[HSE06] C49 hafnium disilicide [No. 63], relaxed using the r2SCAN functional, c the shortest axis and b the longest: areal ballistic conductance for transport normal to the (111) plane = 0.376 ×10¹⁵ S/m²
[LAK on r2SCAN geometries] amorphous phase of In-Ga-Zn-O with 1:2:1 cation stoichiometry, O atom (bonded to 2 In and 1 Ga; 3.45 Å from the defect) at an O vacancy holding one H (charge +1; as H on metal; the missing O was bonded to 1 In and 2 Ga; nearest metals Ga at 1.8 Å, In at 1.9 Å, Ga at 2.2 Å, Ga at 3.6 Å and Ga at 3.7 Å) (remark: such values missed their lab check; a learned potential made the glass; includes a lasting rearrangement of the glass): C_Q (e²qQ/h) of ¹⁷O = 4.65 MHz
[PBEsol] supported W_5 cluster on bare θ-TaN(0001), Ta-terminated, lowest in energy among the flat-lying isomers: minimum W-W interatomic distance in the cluster = 2.45 Å, min. distance to a surface tantalum atom = 2.54 Å, net atomic charge summed over the cluster, Bader method = -1.73 e, net Hirshfeld spin moment of the cluster = 0.0 Bohr magnetons, cluster–substrate binding energy excluding the relaxation of the detached cluster (positive = bound) = 21.57 eV
[r2SCAN+rVV10] initially bare AlN(10-10), after replacing 1.1 N per nm² by 3 Br each, 0.93 nm² cell: number of severed backbonds in the slab cell = 0.0